Calculated properties

Ba2SrOs3Ir3B6 [I-4m2], gap: HSE06 / r²SCAN, with independent particles / thickness for OD 3 at 193 nm 58 nm / optical constant n of the film at a wavelength of 193 nm 1.93 / film extinction coefficient at 193 nm 1.82